low-density a-InGaZnO4 model with ρ = 5.53 g·cm⁻³, O atom (bonded to 1 In, 1 Ga and 1 Zn; 3.35 Å from the defect) at an O vacancy (charge +2; the missing O was bonded to 1 In, 1 Ga and 2 Zn; nearest metals Zn at 1.5 Å, Ga at 2.3 Å, In at 2.4 Å, Ga at 3.2 Å and Zn at 3.3 Å) by r2SCAN (remark: not checked against measurements; a learned potential made the glass; without the cell's charged background, about 0.2 eV higher per unit of positive charge; with the core hole its sign may differ) → initial-state O 1s binding-energy shift (relative to its element's mean in the defect-free film) -0.49 eV, initial-state O 1s binding-energy shift (relative to the same atom without the defect) -0.05 eV
a-GaZnO (Ga:Zn = 5:1), O atom (bonded to 3 Ga; 3.04 Å from the defect) at interstitial H (charge -1; as H on metal; nearest metals Ga at 1.6 Å, Ga at 2.6 Å, Ga at 2.7 Å, Ga at 2.8 Å and Zn at 2.9 Å) by r2SCAN (remark: not checked against measurements; a learned potential made the glass; usually not the lowest form at this charge; without the cell's charged background, about 0.2 eV higher per unit of positive charge; with the core hole its sign may differ) → initial-state O 1s binding-energy shift (relative to its element's mean in the defect-free film) -0.01 eV, initial-state O 1s binding-energy shift (relative to the same atom without the defect) -0.04 eV
amorphous In-Zn oxide (In:Zn = 2:1), O atom (bonded to 3 In and 1 Zn; 2.76 Å from the defect) at interstitial H (charge -1; as H on metal; nearest metals Zn at 1.8 Å, In at 1.9 Å, Zn at 2.3 Å, Zn at 2.9 Å and In at 3.5 Å) by r2SCAN (remark: not checked against measurements; a learned potential made the glass; usually not the lowest form at this charge; without the cell's charged background, about 0.2 eV higher per unit of positive charge; with the core hole its sign may differ) → initial-state O 1s binding-energy shift (relative to its element's mean in the defect-free film) -0.06 eV, initial-state O 1s binding-energy shift (relative to the same atom without the defect) -0.05 eV
a-InGaO (In:Ga = 1:5), O atom (bonded to 3 Ga; 2.60 Å from the defect) at an O vacancy with two H 4.2 and 7.2 Å away (charge +2; as one H on metal and a hydroxyl; the missing O was bonded to 3 Ga; the metals nearest to the vacant site are Ga at 1.9 Å, Ga at 2.2 Å, Ga at 2.3 Å, Ga at 3.0 Å and Ga at 3.0 Å) by r2SCAN (remark: not checked against measurements; a learned potential made the glass; without the cell's charged background, about 0.2 eV higher per unit of positive charge; with the core hole its sign may differ) → initial-state O 1s binding-energy shift (relative to its element's mean in the defect-free film) 0.64 eV, initial-state O 1s binding-energy shift (relative to the same atom without the defect) -0.09 eV
a-InZnO (In:Zn = 5:1), O atom (bonded to 3 In; 3.83 Å from the defect) at an O vacancy holding two H (charge 0; as two H on metals; the missing O was bonded to 2 In and 1 Zn; nearest metals Zn at 1.9 Å, In at 2.2 Å, In at 2.4 Å, Zn at 3.2 Å and In at 3.4 Å) by r2SCAN (remark: not checked against measurements; a learned potential made the glass; the structure isn't a minimum in HSE06; with the core hole its sign may differ) → initial-state O 1s binding-energy shift (relative to its element's mean in the defect-free film) -0.11 eV, initial-state O 1s binding-energy shift (relative to the same atom without the defect) -0.01 eV
non-crystalline Ga2O3, O atom (bonded to 3 Ga; 3.07 Å from the defect) at an O vacancy (charge 0; the missing O was bonded to 3 Ga; nearest metals Ga at 1.5 Å, Ga at 1.6 Å, Ga at 2.1 Å, Ga at 3.2 Å and Ga at 3.4 Å) by r2SCAN (remark: not checked against measurements; a learned potential made the glass; with the core hole its sign may differ) → initial-state O 1s binding-energy shift (relative to its element's mean in the defect-free film) 0.61 eV, initial-state O 1s binding-energy shift (relative to the same atom without the defect) 0.25 eV
a-InGaO (In:Ga = 1:2), O atom (bonded to 1 In and 2 Ga; 3.01 Å from the defect) at an O vacancy holding two H (charge +2; as one H on metal and a hydroxyl; the missing O was bonded to 2 In and 1 Ga; nearest metals Ga at 1.9 Å, In at 2.7 Å, Ga at 3.0 Å, Ga at 3.2 Å and In at 3.4 Å) by r2SCAN (remark: not checked against measurements; a learned potential made the glass; without the cell's charged background, about 0.2 eV higher per unit of positive charge; with the core hole its sign may differ) → initial-state O 1s binding-energy shift (relative to its element's mean in the defect-free film) 0.31 eV, initial-state O 1s binding-energy shift (relative to the same atom without the defect) -0.02 eV
amorphous oxide with a metal composition of In:Ga:Zn = 2:1:3, O atom (bonded to 2 In, 1 Ga and 1 Zn; 2.77 Å from the defect) at an O vacancy (charge 0; the missing O was bonded to 2 In and 1 Zn; nearest metals Zn at 1.3 Å, In at 2.1 Å, In at 2.2 Å, Ga at 2.9 Å and Ga at 3.0 Å) by r2SCAN (remark: not checked against measurements; a learned potential made the glass; with the core hole its sign may differ) → initial-state O 1s binding-energy shift (relative to its element's mean in the defect-free film) 0.74 eV, initial-state O 1s binding-energy shift (relative to the same atom without the defect) 0.13 eV
amorphous oxide with a metal composition of In:Ga:Zn = 1:4:1, O atom (bonded to 2 Ga and 2 Zn; 3.78 Å from the defect) at interstitial H (charge +1; as a hydroxyl; nearest metals Ga at 2.3 Å, Zn at 2.4 Å, Zn at 2.4 Å, Ga at 2.7 Å and Ga at 3.0 Å) by r2SCAN (remark: not checked against measurements; a learned potential made the glass; without the cell's charged background, about 0.2 eV higher per unit of positive charge; with the core hole its sign may differ) → initial-state O 1s binding-energy shift (relative to its element's mean in the defect-free film) 0.37 eV, initial-state O 1s binding-energy shift (relative to the same atom without the defect) 0.30 eV
a-InZnO (In:Zn = 1:5), O atom (neighbours Zn at 1.95 Å (which has 4 O), Zn at 1.98 Å (4 O), In at 2.13 Å (5 O), In at 2.28 Å (5 O); 2.48 Å from the defect) at an O vacancy (charge 0; the missing O was bonded to 2 In and 2 Zn; nearest metals Zn at 1.7 Å, In at 1.9 Å, In at 2.3 Å, Zn at 2.3 Å and Zn at 2.9 Å) by r2SCAN (remark: not checked against measurements; a learned potential made the glass; it may ionize in a larger cell; with the core hole its sign may differ) → initial-state O 1s binding-energy shift (relative to its element's mean in the defect-free film) 0.39 eV, initial-state O 1s binding-energy shift (relative to the same atom without the defect) 0.59 eV
amorphous In-Ga-Zn oxide (In:Ga:Zn = 3:1:1), O atom (bonded to 1 In and 2 Ga; 3.79 Å from the defect) at interstitial H (charge -1; as H on metal; nearest metals Zn at 1.6 Å, Ga at 1.8 Å, In at 3.1 Å, In at 3.3 Å and In at 3.3 Å) by r2SCAN (remark: not checked against measurements; a learned potential made the glass; usually not the lowest form at this charge; without the cell's charged background, about 0.2 eV higher per unit of positive charge; with the core hole its sign may differ) → initial-state O 1s binding-energy shift (relative to its element's mean in the defect-free film) -0.02 eV, initial-state O 1s binding-energy shift (relative to the same atom without the defect) -0.04 eV
amorphous oxide with a metal composition of In:Ga:Zn = 5:1:6, O atom (bonded to 2 In and 1 Ga; to 3 In and 1 Ga without the defect; 2.38 Å from the defect) at interstitial H (charge +1; as a hydroxyl; nearest metals In at 2.5 Å, In at 2.6 Å, In at 2.7 Å, Ga at 2.7 Å and Zn at 3.0 Å) by r2SCAN (remark: not checked against measurements; a learned potential made the glass; without the cell's charged background, about 0.2 eV higher per unit of positive charge; with the core hole its sign may differ) → initial-state O 1s binding-energy shift (relative to its element's mean in the defect-free film) -0.40 eV, initial-state O 1s binding-energy shift (relative to the same atom without the defect) 0.06 eV
a-GaZnO (Ga:Zn = 1:2), O atom (bonded to 1 Ga and 3 Zn; 3.79 Å from the defect) at an O vacancy holding one H (charge +1; as H on metal; the missing O was bonded to 1 Ga and 2 Zn; nearest metals Ga at 1.7 Å, Zn at 1.9 Å, Zn at 3.3 Å, Zn at 3.3 Å and Ga at 3.3 Å) by r2SCAN (remark: not checked against measurements; a learned potential made the glass; without the cell's charged background, about 0.2 eV higher per unit of positive charge; with the core hole its sign may differ) → initial-state O 1s binding-energy shift (relative to its element's mean in the defect-free film) 0.03 eV, initial-state O 1s binding-energy shift (relative to the same atom without the defect) 0.18 eV
amorphous oxide with a metal composition of In:Ga:Zn = 2:3:1, O atom (bonded to 1 Ga and 2 Zn; 3.86 Å from the defect) at interstitial H (charge -1; as H on metal; nearest metals In at 2.0 Å, In at 2.0 Å, Ga at 2.6 Å, Zn at 3.2 Å and In at 3.3 Å) by r2SCAN (remark: not checked against measurements; a learned potential made the glass; usually not the lowest form at this charge; without the cell's charged background, about 0.2 eV higher per unit of positive charge; with the core hole its sign may differ) → initial-state O 1s binding-energy shift (relative to its element's mean in the defect-free film) -0.66 eV, initial-state O 1s binding-energy shift (relative to the same atom without the defect) -0.02 eV
a-GaZnO (Ga:Zn = 1:5), O atom (neighbours Zn at 1.94 Å (which has 4 O), Zn at 2.02 Å (4 O), Zn at 2.07 Å (4 O), Zn at 2.10 Å (4 O), Zn at 2.28 Å (5 O); 2.67 Å from the defect) at interstitial H (charge -1; as H on metal; nearest metals Zn at 1.7 Å, Zn at 1.8 Å, Zn at 2.8 Å, Zn at 3.3 Å and Zn at 3.4 Å) by r2SCAN (remark: not checked against measurements; a learned potential made the glass; usually not the lowest form at this charge; without the cell's charged background, about 0.2 eV higher per unit of positive charge; with the core hole its sign may differ) → initial-state O 1s binding-energy shift (relative to its element's mean in the defect-free film) -0.50 eV, initial-state O 1s binding-energy shift (relative to the same atom without the defect) -0.53 eV
a-InGaO (In:Ga = 1:1), O atom (bonded to 2 In and 1 Ga; 3.99 Å from the defect) at interstitial H (charge +1; as a hydroxyl; nearest metals In at 2.5 Å, Ga at 2.5 Å, Ga at 2.7 Å, Ga at 3.1 Å and Ga at 3.1 Å) by r2SCAN (remark: not checked against measurements; a learned potential made the glass; includes a lasting rearrangement of the glass; without the cell's charged background, about 0.2 eV higher per unit of positive charge; with the core hole its sign may differ) → initial-state O 1s binding-energy shift (relative to its element's mean in the defect-free film) 0.14 eV, initial-state O 1s binding-energy shift (relative to the same atom without the defect) -0.12 eV